According to DFT-r2SCAN, BiPb3Ni4Zr4 (P-43m) has an α²F-weighted log-average phonon energy from r2SCAN of 18.2 meV and a λ × mean-squared phonon energy of 60 meV².